| formula | system | theory | d(C–H) [Å] | vertical distance above the highest heavy atom of the adsorbate-free surface [Å] |
|---|---|---|---|---|
| α-cristobalite SiO2(101) with 4.9 Q³ silanols/nm² | C atom (in a molecule with no bond to the surface; bonded to H and 2 N; C-N 1.32 to 1.36 Å) of intact adsorbed 1,2,4-triazole, adsorbate coverage of 0.61 per nm² | r²SCAN+rVV10 | 1.08 | 1.5 |